DFT results

With HSE06 ΔSCF on r²SCAN geometries, we obtain for an In atom (neighbours O at 2.12, 2.18, 2.21, 2.25 and 2.26 Å; H at 1.95 Å; nearest metal In at 3.10 Å; 1.95 Å from the defect) at an O vacancy holding one H (charge +1; as H on metal; the missing O was bonded to 4 In; nearest metals In at 2.0 Å, In at 2.0 Å, In at 2.3 Å, In at 3.6 Å and In at 3.6 Å) in amorphous In-Ga-Zn oxide (In:Ga:Zn = 5:1:3) (remark: not checked against measurements; a learned potential made the glass; without the cell's charged background, about 0.2 eV higher per unit of positive charge) an In 3d binding energy relative to the average for indium in the defect-free film of 0.26 eV.
With r²SCAN, we obtain for K on Ni's site in NiSi2 [Fm-3m] (rich limits set by the pure elements or spontaneous vacancies, ignoring other compounds) (remark: not checked against measurements) a heat of solution of bulk potassium at the Ni-rich limit of 8.18 eV and a heat of solution of bulk potassium at the Si-rich limit of 7.85 eV.